DFT results

- aqueous oxidation of the Ge-Ge bond of Ge(GeH3)(OH)2-GeH3 (a cluster model of germanium) by peracetic acid with HF, 3 further explicit waters, etchant at 1 mol/L, its parts already together, multistep oxidation: ωB97M-V/SMD//B3LYP-D4 (remark: this method missed its lab check; B3LYP-D4 and ωB97M-V disagree, so the saddle may be misplaced; probably too high, as this functional overestimates saddles with a long O-O bond; ωB97M-V's barriers for Ge and SiGe are far above those from measured etch rates) ΔE‡_elec(gas) contribution to ΔG‡ (25 °C) 6.6 kJ mol⁻¹, implicit solvation contribution to the free energy barrier at 25 °C 30.2 kJ mol⁻¹, zero-point energy contribution to the Gibbs free energy of activation at 25 °C 2.7 kJ mol⁻¹, thermal enthalpy term in the activation free energy at 25 °C 0.5 kJ mol⁻¹, contribution of the entropy of activation to ΔG‡ at 25 °C (−TΔS‡) 55.2 kJ mol⁻¹
- aqueous cleavage of the Si-O bond of Si(OH)-O at a corner of the prism Si6O9, on the edge between its two triangles, whose other corners bear H (a cluster model of SiO2) by water (helped by H3PO4), 3 further explicit waters, etchant at 1 mol/L, associative path: ωB97M-V/SMD//B3LYP-D4 (remark: this method missed its lab check) ΔE‡_elec(gas) contribution to ΔG‡ (25 °C) 6.4 kJ mol⁻¹, implicit solvation contribution to the free energy barrier at 25 °C 34.6 kJ mol⁻¹, zero-point energy contribution to the Gibbs free energy of activation at 25 °C -2.4 kJ mol⁻¹, thermal enthalpy term in the activation free energy at 25 °C -4.4 kJ mol⁻¹, contribution of the entropy of activation to ΔG‡ at 25 °C (−TΔS‡) 68.3 kJ mol⁻¹
- aqueous-phase Ge–H bond breaking induced by OH⁻ in the GeH(SiH3)F–H cluster representing SiGe, 3 further explicit waters, etchant at 1 mol/L, associative path: ωB97M-V/SMD//B3LYP-D4 (remark: this method missed its lab check; ωB97M-V's barriers for Ge and SiGe are far above those from measured etch rates) ΔE‡_elec(gas) contribution to ΔG‡ (25 °C) 115.3 kJ mol⁻¹, implicit solvation contribution to the free energy barrier at 25 °C -8.1 kJ mol⁻¹, zero-point energy contribution to the Gibbs free energy of activation at 25 °C -9.4 kJ mol⁻¹, thermal enthalpy term in the activation free energy at 25 °C -1.6 kJ mol⁻¹, contribution of the entropy of activation to ΔG‡ at 25 °C (−TΔS‡) 2.4 kJ mol⁻¹
- Si-O cleavage by aqueous HF/HCl in a Si(OSiH3)2F-OSiH3 cluster representing SiO2, 3 further explicit waters, etchant at 1 mol/L, its parts already together, associative path: ωB97M-V/SMD//B3LYP-D4 (remark: this method missed its lab check) ΔE‡_elec(gas) contribution to ΔG‡ (25 °C) -36.0 kJ mol⁻¹, implicit solvation contribution to the free energy barrier at 25 °C 16.1 kJ mol⁻¹, zero-point energy contribution to the Gibbs free energy of activation at 25 °C 16.6 kJ mol⁻¹, thermal enthalpy term in the activation free energy at 25 °C -3.0 kJ mol⁻¹, contribution of the entropy of activation to ΔG‡ at 25 °C (−TΔS‡) 66.3 kJ mol⁻¹
- the aqueous cleavage of the Si-O bond of SiF3-OAs(OH)2 (a cluster model of arsenic-doped oxide) by HF with H3O⁺, 3 further explicit waters, etchant at 1 mol/L, its parts already together, associative path: ωB97M-V/SMD//B3LYP-D4 (remark: this method missed its lab check) ΔE‡_elec(gas) contribution to ΔG‡ (25 °C) -41.5 kJ mol⁻¹, implicit solvation contribution to the free energy barrier at 25 °C 3.0 kJ mol⁻¹, zero-point energy contribution to the Gibbs free energy of activation at 25 °C 13.0 kJ mol⁻¹, thermal enthalpy term in the activation free energy at 25 °C -2.1 kJ mol⁻¹, contribution of the entropy of activation to ΔG‡ at 25 °C (−TΔS‡) 60.8 kJ mol⁻¹
- cleavage of the Al-O bond in Al(OH)2(H2O)-OSi(OH)3 (a model cluster for Al silicate) by aqueous H3PO4, 3 further explicit waters, etchant at 1 mol/L, a path on which the metal first binds the new group: ωB97M-V/SMD//B3LYP-D4 (remark: this method missed its lab check; the metal has fewer neighbors than in many solids, so may react far more easily than its film; the metal may hold too few waters; ωB97M-V's barriers on metals are below measured ones; forms with a further bridge, which can be much lower, were left out) ΔE‡_elec(gas) contribution to ΔG‡ (25 °C) 109.3 kJ mol⁻¹, implicit solvation contribution to the free energy barrier at 25 °C -59.4 kJ mol⁻¹, zero-point energy contribution to the Gibbs free energy of activation at 25 °C -11.1 kJ mol⁻¹, thermal enthalpy term in the activation free energy at 25 °C -3.9 kJ mol⁻¹, contribution of the entropy of activation to ΔG‡ at 25 °C (−TΔS‡) 6.9 kJ mol⁻¹
- hydrolytic cleavage of the tin–oxygen bond of the SnO2 model compound Sn(OH)3-OSn(OH)3 facilitated by aqueous NH3, 3 further explicit waters, etchant at 1 mol/L, hydrolysis: ωB97M-V/SMD//B3LYP-D4 (remark: this method missed its lab check; the metal has fewer neighbors than in many solids, so may react far more easily than its film; the metal may hold too few waters; ωB97M-V's barriers on metals are below measured ones; forms with a further bridge, which can be much lower, were left out) ΔE‡_elec(gas) contribution to ΔG‡ (25 °C) 12.4 kJ mol⁻¹, implicit solvation contribution to the free energy barrier at 25 °C 31.9 kJ mol⁻¹, zero-point energy contribution to the Gibbs free energy of activation at 25 °C -3.2 kJ mol⁻¹, thermal enthalpy term in the activation free energy at 25 °C -1.9 kJ mol⁻¹, contribution of the entropy of activation to ΔG‡ at 25 °C (−TΔS‡) 2.0 kJ mol⁻¹
- the aqueous cleavage of the Si-O bond of Si(OH)F2-OSiH3 (a cluster model of SiO2) by HCl, 3 further explicit waters, etchant at 1 mol/L, its parts already together, associative path: ωB97M-V/SMD//B3LYP-D4 (remark: this method missed its lab check) ΔE‡_elec(gas) contribution to ΔG‡ (25 °C) -8.3 kJ mol⁻¹, implicit solvation contribution to the free energy barrier at 25 °C 38.5 kJ mol⁻¹, zero-point energy contribution to the Gibbs free energy of activation at 25 °C 3.8 kJ mol⁻¹, thermal enthalpy term in the activation free energy at 25 °C 3.9 kJ mol⁻¹, contribution of the entropy of activation to ΔG‡ at 25 °C (−TΔS‡) 44.1 kJ mol⁻¹
- the aqueous cleavage of the Ge-O bond of Ge(OH)3-OSi(OH)3 (a cluster model of SiGe's oxide) by H2O2 (keeping its O-O bond), 3 further explicit waters, etchant at 1 mol/L, associative path: ωB97M-V/SMD//B3LYP-D4 (remark: this method missed its lab check) ΔE‡_elec(gas) contribution to ΔG‡ (25 °C) -56.6 kJ mol⁻¹, implicit solvation contribution to the free energy barrier at 25 °C 38.1 kJ mol⁻¹, zero-point energy contribution to the Gibbs free energy of activation at 25 °C 10.1 kJ mol⁻¹, thermal enthalpy term in the activation free energy at 25 °C -3.5 kJ mol⁻¹, contribution of the entropy of activation to ΔG‡ at 25 °C (−TΔS‡) 62.8 kJ mol⁻¹
- Si–N bond cleavage by aqueous HF2⁻ in the silicon nitride cluster model Si(NH2)2F-NH2, 3 further explicit waters, etchant at 1 mol/L, associative path: ωB97M-V/SMD//B3LYP-D4 (remark: this method missed its lab check; ωB97M-V's Si-N barriers are far below those from measured etch rates) ΔE‡_elec(gas) contribution to ΔG‡ (25 °C) -37.3 kJ mol⁻¹, implicit solvation contribution to the free energy barrier at 25 °C 9.0 kJ mol⁻¹, zero-point energy contribution to the Gibbs free energy of activation at 25 °C 17.8 kJ mol⁻¹, thermal enthalpy term in the activation free energy at 25 °C -0.1 kJ mol⁻¹, contribution of the entropy of activation to ΔG‡ at 25 °C (−TΔS‡) 49.7 kJ mol⁻¹
- water attack on cluster-modeled HfO2 (Hf(OH)3-OHf(OH)3) with Hf-O bond rupture in aqueous solution, 3 further explicit waters, in pure water, hydrolysis: ωB97M-V/SMD//B3LYP-D4 (remark: this method missed its lab check; the metal has fewer neighbors than in many solids, so may react far more easily than its film; the metal may hold too few waters; ωB97M-V's barriers on metals are below measured ones; forms with a further bridge, which can be much lower, were left out) ΔE‡_elec(gas) contribution to ΔG‡ (25 °C) 36.5 kJ mol⁻¹, implicit solvation contribution to the free energy barrier at 25 °C 23.4 kJ mol⁻¹, zero-point energy contribution to the Gibbs free energy of activation at 25 °C 1.9 kJ mol⁻¹, thermal enthalpy term in the activation free energy at 25 °C -3.8 kJ mol⁻¹, contribution of the entropy of activation to ΔG‡ at 25 °C (−TΔS‡) 7.9 kJ mol⁻¹
- aqueous oxidation of the Si-Si bond of Si(SiH3)(OH)2-SiH3 (a cluster model of silicon) by peracetic acid with HF, 3 further explicit waters, etchant at 1 mol/L, its parts already together, multistep oxidation: ωB97M-V/SMD//B3LYP-D4 (remark: this method missed its lab check) ΔE‡_elec(gas) contribution to ΔG‡ (25 °C) 7.8 kJ mol⁻¹, implicit solvation contribution to the free energy barrier at 25 °C 6.8 kJ mol⁻¹, zero-point energy contribution to the Gibbs free energy of activation at 25 °C 5.6 kJ mol⁻¹, thermal enthalpy term in the activation free energy at 25 °C -4.1 kJ mol⁻¹, contribution of the entropy of activation to ΔG‡ at 25 °C (−TΔS‡) 63.1 kJ mol⁻¹
- the aqueous cleavage of the Zr-N bond of Zr(OH)3-NHZr(OH)3 (a cluster model of the oxidised surface of a nitride of Zr) by H2O2 (keeping its O-O bond), 3 further explicit waters, etchant at 1 mol/L, a path on which the metal first binds the new group: ωB97M-V/SMD//B3LYP-D4 (remark: this method missed its lab check; the metal has fewer neighbors than in many solids, so may react far more easily than its film; the metal may hold too few waters; ωB97M-V's barriers on metals are below measured ones; forms with a further bridge, which can be much lower, were left out) ΔE‡_elec(gas) contribution to ΔG‡ (25 °C) 1.2 kJ mol⁻¹, implicit solvation contribution to the free energy barrier at 25 °C 48.6 kJ mol⁻¹, zero-point energy contribution to the Gibbs free energy of activation at 25 °C -1.6 kJ mol⁻¹, thermal enthalpy term in the activation free energy at 25 °C -8.5 kJ mol⁻¹, contribution of the entropy of activation to ΔG‡ at 25 °C (−TΔS‡) 17.0 kJ mol⁻¹
- the aqueous cleavage of the B-N bond of B(NH2)(OH)-NHB(NH2)2 (a cluster model of boron nitride) by HF with H3O⁺, 3 further explicit waters, etchant at 1 mol/L, its parts already together, associative path: ωB97M-V/SMD//B3LYP-D4 (remark: this method missed its lab check; probably overstates the barrier, as another protonated group would leave first; rough, as its top isn't a saddle) ΔE‡_elec(gas) contribution to ΔG‡ (25 °C) 63.3 kJ mol⁻¹, implicit solvation contribution to the free energy barrier at 25 °C 18.1 kJ mol⁻¹, zero-point energy contribution to the Gibbs free energy of activation at 25 °C -10.4 kJ mol⁻¹, thermal enthalpy term in the activation free energy at 25 °C 0.4 kJ mol⁻¹, contribution of the entropy of activation to ΔG‡ at 25 °C (−TΔS‡) -1.0 kJ mol⁻¹
- aqueous cleavage of the Ge-Ge bond of GeH2(GeH3)-GeH3 (a cluster model of germanium) by water (helped by ethylenediamine), 3 further explicit waters, etchant at 1 mol/L, direct path with no adduct: ωB97M-V/SMD//B3LYP-D4 (remark: this method missed its lab check; ωB97M-V's barriers for Ge and SiGe are far above those from measured etch rates) ΔE‡_elec(gas) contribution to ΔG‡ (25 °C) 78.0 kJ mol⁻¹, implicit solvation contribution to the free energy barrier at 25 °C 10.2 kJ mol⁻¹, zero-point energy contribution to the Gibbs free energy of activation at 25 °C -10.0 kJ mol⁻¹, thermal enthalpy term in the activation free energy at 25 °C 2.0 kJ mol⁻¹, contribution of the entropy of activation to ΔG‡ at 25 °C (−TΔS‡) 49.1 kJ mol⁻¹
- aqueous cleavage of the Sn-O bond of Sn(OH)3-OGa(OH)2(H2O) (a cluster model of an oxide of In, Ga, Zn or Sn, such as IGZO or ITO) by HF2⁻, 3 further explicit waters, etchant at 1 mol/L, a path on which the metal first binds the new group: ωB97M-V/SMD//B3LYP-D4 (remark: this method missed its lab check; the metal has fewer neighbors than in many solids, so may react far more easily than its film; the metal may hold too few waters; ωB97M-V's barriers on metals are below measured ones; forms with a further bridge, which can be much lower, were left out) ΔE‡_elec(gas) contribution to ΔG‡ (25 °C) 42.6 kJ mol⁻¹, implicit solvation contribution to the free energy barrier at 25 °C -2.0 kJ mol⁻¹, zero-point energy contribution to the Gibbs free energy of activation at 25 °C 2.2 kJ mol⁻¹, thermal enthalpy term in the activation free energy at 25 °C -1.6 kJ mol⁻¹, contribution of the entropy of activation to ΔG‡ at 25 °C (−TΔS‡) 2.5 kJ mol⁻¹